Computed values

HSE12s gives BiTi4Sb3 (R3) a volume of 19.6 Å^3/atom.
r²SCAN predicts that PtIrCa4 (C2/c) has a volume of 26.8 Å^3/atom.
PET-MAD-S 1.6 (machine-learned potential) gives Pd4Ti3Sb4 (I-42m) a volume of 21.3 Å^3/atom.
PBEsol predicts that YMoO3 (Pnma) (remark: not the ground state; doubtful) has a volume of 11.5 Å^3/atom.
PET-OMat-S (machine-learned potential) gives VNiSi (Pnma) a volume of 12.2 Å^3/atom.
r²SCAN predicts that K2LiAlP2 (Ibam) has a volume of 22.9 Å^3/atom.
r²SCAN gives Cs2Y2S3Te (P3m1) a volume of 31.4 Å^3/atom.
PET-MAD-S 1.6 (machine-learned potential) gives Sn2CdPbS4 (C2/m) a volume of 24.4 Å^3/atom.
r²SCAN predicts that Co8V (I4/mmm) (remark: doubtful) has a volume of 11.0 Å^3/atom.
SevenNet-0 (machine-learned potential) gives Zn2Cu2MgSr (P-3m1) a volume of 20.1 Å^3/atom.
PBEsol predicts that Y2S2Te (Immm) has a volume of 29.2 Å^3/atom.
r²SCAN gives Al2CuMo5 (P-4m2) a volume of 15.0 Å^3/atom.